Simulation summary

DFT-HSE06 predicts that Tc on Mg's site in MgO (Fm-3m) (charge +2, spin 3/2, about Oh symmetry, nucleus: Mg with 6 O at 2.05 to 2.15 Å, 3.04 Å from the atom with the most spin, mean of 12 alike) (remark: the isotropic part lacks core polarization) has an isotropic ²⁵Mg hyperfine coupling a of -0.55 MHz and an axial ²⁵Mg hyperfine coupling b (A∥ = a + 2b) of -0.17 MHz.